Calculated properties

When FC6H4NH2 adsorbed on amorphous Si3N4 with surface densities of 4.3 NH2 and 4.3 NH per nm² (1.16 nm² cell) is calculated with r2SCAN+rVV10 (remark: one patch of a glass that a learned potential made; the reference surface relaxed to a lower form; the slab has a lower form), the shortest distance from the molecule's H to the surface's N is 2.08 Å and the net Bader charge of the adsorbed molecule is -0.03 e.